DFT results

According to DFT-PBEsol, the band of the bend of OH bonded to Ta (mixed with the motion of the slab's own bonds; the 2nd highest in wavenumber of 3 such; 3 modes per cell) at the reacting site before the step Ta-O-H* + HfCl4 → Ta-O-HfCl3* + HCl (earlier: TaCl5 binds at O-H and loses Cl as HCl, then H2O replaces the grafted group's Cl with OH, releasing HCl (four times)) on Q³ α-cristobalite SiO2(101) surface (4.9 SiOH nm⁻²) (1.6 nm² cell) (remark: not checked against measurements; less sure, as it couples to atoms that were held; rough, from few k-points) has a per-cell infrared absorption intensity summed over x and y in the surface plane of 370 km/mol.

According to DFT-PBEsol, the band of the Si-N stretch of NH2 bonded to Si (mixed with the motion of the slab's own bonds; the higher in wavenumber of 2 such; 2 modes per cell) at the reacting site before the step N-H* + N-Hf(NH2)3* → (N)2Hf(NH2)2* + NH3 (earlier: HfCl4 binds at N-H and loses Cl as HCl, then NH3 replaces the grafted group's Cl with NH2, releasing HCl (three times)) on (0001) face of beta-Si3N4 carrying 6.0 NH2 sites and 6.0 NH sites per nm² (1.5 nm² cell) (remark: not checked against measurements; less sure, as it couples to atoms that were held; rough, from few k-points) has a per-cell infrared absorption intensity summed over x and y in the surface plane of 260 km/mol.